compound  symmetry  theory  remark  net magnetic moment μ [μB/atom]
actinium oxychloride  P4/nmm  r²SCAN  -  0.00
HgTi2O5  Cmcm  HSE06  -  0.00
La4Bi2Te  I4/mmm  PBEsol  -  0.00
Sr5In2Bi6  Pbam  r2SCAN+rVV10  -  0.00
Hf2Ti2C3  C2/m  r²SCAN  -  0.00
CaRhO3  Cmcm  r²SCAN  the magnetic order is undecided  0.20
double perovskite strontium magnesium molybdenum oxide  I4/m  r2SCAN+U  -  0.00
Hf3PN  Cmcm  r²SCAN  -  0.00
Bi2SbTe3  P-3m1  r2SCAN+D4  -  0.00
YInO3  P63cm  HSE06  -  0.00
xenotime yttrium(III) phosphate  I41/amd  HSE06  -  0.00
ordered Mg0.5Hg0.5Te  I-42d  HSEsol  -  0.00
MgAs2  I4122  r²SCAN  -  0.00
Zr5Sn3  P63/mcm  r2SCAN+rVV10  -  0.00
LiGe2N3  Cmc21  HSE06  -  0.00
InSiS3  P1  r2SCAN+rVV10  -  0.00
Li3Ir  Pnma  r²SCAN  the magnetic order is undecided  0.03
SrCr3(P2O7)2  P21/c  r2SCAN+U  -  0.00
Ag3Ga(PO4)2  C2/m  r²SCAN  -  0.00
La4CoNi  P21/m  r²SCAN  -  0.00
CoSeI  Pmmn  r2SCAN+rVV10  the magnetic order is undecided  0.03
AgAl3Sb2Te2  P-4m2  r2SCAN+rVV10  -  0.00
TaW7  P4/mmm  optB86b-vdW  -  0.00
TlSc3N2  P63/mmc  r²SCAN  -  0.00
La2Rh4In3  Cmce  r²SCAN  -  0.00
Zr4In5  I4/mmm  r²SCAN  -  0.00
Na3As-type trisodium phosphide  -  r²SCAN  -  0.00
ullmannite-type IrSbSe  P213  r2SCAN+rVV10  -  0.00
MoRu3  P-6m2  r²SCAN  -  0.00
SrCaSi  Pnma  HSE06  -  0.00
KBa4O5  I4/m  r2SCAN+rVV10  the magnetic order is undecided  0.10
1T-RhTe2  P-3m1  optB86b-vdW  -  0.00